Computed values

Q: What does r2SCAN meta-GGA give for interstitial He (He_i) in AlZr2N MAX phase?
A: The single-atom helium binding energy in the host is -2.08 eV, the relaxation volume Ω_rel of an interstitial helium atom is 5.4 Å3 and the change in total magnetic moment of the cell on adding one He atom is 0.00 μ_B.

Task: estimate the r2SCAN meta-GGA result for interstitial He (He_i) in Ta4Zr4N11 (C2/m, no. 12) (remark: in a cell of 38 atoms).
Answer: single-atom helium binding energy in the host -0.79 eV and relaxation volume Ω_rel of an interstitial helium atom 1.5 Å3

Q: What does r2SCAN meta-GGA give for interstitial He (He_i) in Zr3N4 (C2/m, no. 12)?
A: The single-atom helium binding energy in the host is -0.64 eV, the relaxation volume Ω_rel of an interstitial helium atom is 1.9 Å3 and the change in total magnetic moment of the cell on adding one He atom is 0.00 μ_B.

Task: estimate the r2SCAN meta-GGA result for interstitial He in HfTaN2 (Pbcm).
Answer: single-atom helium binding energy in the host -4.07 eV, relaxation volume Ω_rel of an interstitial helium atom 4.9 Å3 and change in total magnetic moment of the cell on adding one He atom 0.00 μ_B

Task: estimate the r2SCAN meta-GGA result for interstitial He in Sr2Hf6N9 (P-31m).
Answer: single-atom helium binding energy in the host -0.32 eV, relaxation volume Ω_rel of an interstitial helium atom 0.9 Å3 and change in total magnetic moment of the cell on adding one He atom 0.00 μ_B

Task: estimate the r2SCAN meta-GGA result for interstitial He (He_i) in Ti4GdC2O4 (Cmcm, no. 63).
Answer: single-atom helium binding energy in the host -2.46 eV, relaxation volume Ω_rel of an interstitial helium atom 5.9 Å3 and change in total magnetic moment of the cell on adding one He atom -0.05 μ_B

Task: estimate the r2SCAN meta-GGA result for interstitial He (He_i) in NbZr3O (Pm-3m, no. 221).
Answer: single-atom helium binding energy in the host -2.79 eV, relaxation volume Ω_rel of an interstitial helium atom 4.4 Å3 and change in total magnetic moment of the cell on adding one He atom 0.00 μ_B

Q: What does r2SCAN meta-GGA give for interstitial He (He_i) in PaLuO4 (C2/m, no. 12)?
A: The single-atom helium binding energy in the host is -0.94 eV, the relaxation volume Ω_rel of an interstitial helium atom is 2.0 Å3 and the change in total magnetic moment of the cell on adding one He atom is 0.00 μ_B.

Q: What does MS2 give for interstitial He in Lu6Pt7Cu (R-3) (remark: in a cell of 14 atoms)?
A: The single-atom helium binding energy in the host is -1.92 eV and the relaxation volume Ω_rel of an interstitial helium atom is 7.2 Å3.

Task: estimate the r2SCAN meta-GGA result for interstitial He (He_i) in Ga3PtNi2 (Cmmm, no. 65) (remark: in a cell of 18 atoms).
Answer: single-atom helium binding energy in the host -0.85 eV and relaxation volume Ω_rel of an interstitial helium atom 1.8 Å3

Q: What does r2SCAN meta-GGA give for interstitial He in Pt5Cd2AlSi7 (Imm2)?
A: The single-atom helium binding energy in the host is -1.01 eV, the relaxation volume Ω_rel of an interstitial helium atom is 3.1 Å3 and the change in total magnetic moment of the cell on adding one He atom is 0.00 μ_B.

Task: estimate the r2SCAN meta-GGA result for interstitial He (He_i) in Zn2Hf2N (P-1, no. 2).
Answer: single-atom helium binding energy in the host -1.67 eV, relaxation volume Ω_rel of an interstitial helium atom 12.4 Å3 and change in total magnetic moment of the cell on adding one He atom 0.00 μ_B

Task: estimate the r2SCAN meta-GGA result for interstitial He in Ca2MnN2 (C2/m).
Answer: single-atom helium binding energy in the host -1.10 eV, relaxation volume Ω_rel of an interstitial helium atom 5.5 Å3 and change in total magnetic moment of the cell on adding one He atom 0.00 μ_B

Q: What does r2SCAN meta-GGA give for interstitial He (He_i) in TaGaNaN3 (P6_3mc, no. 186)?
A: The single-atom helium binding energy in the host is -1.33 eV, the relaxation volume Ω_rel of an interstitial helium atom is 9.2 Å3 and the change in total magnetic moment of the cell on adding one He atom is 0.00 μ_B.

Q: What does r2SCAN meta-GGA give for interstitial He (He_i) in HfRb2O3 (Cmcm, no. 63) (remark: in a cell of 12 atoms)?
A: The single-atom helium binding energy in the host is -0.52 eV and the relaxation volume Ω_rel of an interstitial helium atom is 10.9 Å3.

Q: What does r2SCAN meta-GGA give for interstitial He (He_i) in Sc2Ba2O5 (Ima2, no. 46)?
A: The single-atom helium binding energy in the host is -0.30 eV, the relaxation volume Ω_rel of an interstitial helium atom is 1.5 Å3 and the change in total magnetic moment of the cell on adding one He atom is 0.00 μ_B.